Relaxed structures from a DFT study of these cases:
- solid Cr(C7H5F3)(CO)3 (C7H5F3 has SMILES FC(F)(F)c1ccccc1); molecular crystal
- gaseous Cr(C7H5F3)(CO)3 (C7H5F3 has SMILES FC(F)(F)c1ccccc1)

They can include metastable forms, forms that only their symmetry keeps from distorting, and reference structures, such as a clean host or a free molecule. Many lattices were held, and may come from another functional.

The crystal (Cr(C7H5F3)(CO)3), relaxed in rev-vdW-DF2 with the lattice free:
{"group": "P2_1/c", "cell": {"a": 6.364, "b": 11.45, "c": 15.033, "beta": 112.62}, "sites": [["C", "4e", 0.0355, 0.5734, 0.6507], ["C", "4e", 0.0501, 0.6808, 0.1323], ["C", "4e", 0.0527, 0.2488, 0.9503], ["C", "4e", 0.0618, 0.1252, 0.9409], ["C", "4e", 0.1407, 0.6443, 0.7338], ["C", "4e", 0.1443, 0.7335, 0.2249], ["C", "4e", 0.1491, 0.1943, 0.5478], ["C", "4e", 0.3493, 0.6517, 0.5203], ["C", "4e", 0.47, 0.0896, 0.804], ["C", "4e", 0.4998, 0.6932, 0.1508], ["Cr", "4e", 0.2957, 0.6869, 0.628], ["F", "4e", 0.0082, 0.1094, 0.5577], ["F", "4e", 0.1858, 0.2274, 0.1209], ["F", "4e", 0.3535, 0.1414, 0.5638], ["H", "4e", 0.0359, 0.0214, 0.1581], ["H", "4e", 0.0623, 0.5867, 0.1251], ["H", "4e", 0.1409, 0.0715, 0.0051], ["H", "4e", 0.2232, 0.6032, 0.8042], ["H", "4e", 0.2303, 0.6793, 0.2881], ["O", "4e", 0.3195, 0.0276, 0.7601], ["O", "4e", 0.3723, 0.115, 0.3343], ["O", "4e", 0.3871, 0.6291, 0.4516]]}

A free molecule (10 C, 1 Cr, 3 F, 5 H and 3 O atoms), relaxed in rev-vdW-DF2:
22
pbc="F F F"
H 2.348 0.538 1.975
H 2.835 0.565 -0.487
H 0.007 0.848 2.803
H 0.956 0.815 -2.121
H -1.872 1.092 1.155
O -1.973 -2.335 1.578
O 2.162 -2.872 1.349
O -0.1 -2.515 -2.145
F -1.889 2.54 -1.837
F -1.447 0.598 -2.758
F -2.883 0.73 -1.095
C -1.102 -1.741 1.077
C 1.423 -2.067 0.937
C 0.042 -1.846 -1.2
C -1.697 1.208 -1.565
C 1.539 0.711 1.265
C 1.819 0.728 -0.129
C 0.222 0.889 1.735
C 0.763 0.865 -1.05
C -0.842 1.022 0.805
C -0.576 1.023 -0.585
Cr 0.264 -0.794 0.294

A free molecule (10 C, 1 Cr, 3 F, 5 H and 3 O atoms), relaxed in rev-vdW-DF2:
22
pbc="F F F"
H 0.045 -2.749 1.464
H -1.626 -1.039 2.196
H 1.108 -2.585 -0.805
H -2.195 0.881 0.679
H 0.535 -0.676 -2.315
O 2.523 1.933 -0.841
O 3.069 -1.017 2.042
O 0.394 2.128 2.73
F -2.333 0.982 -2.643
F -1.639 2.456 -1.173
F -0.25 1.668 -2.686
C 1.798 1.199 -0.296
C 2.136 -0.601 1.477
C 0.504 1.32 1.894
C -1.27 1.333 -1.849
C -0.248 -1.949 0.785
C -1.191 -0.988 1.198
C 0.354 -1.859 -0.502
C -1.511 0.101 0.343
C 0.036 -0.785 -1.353
C -0.904 0.203 -0.929
Cr 0.665 0.044 0.582
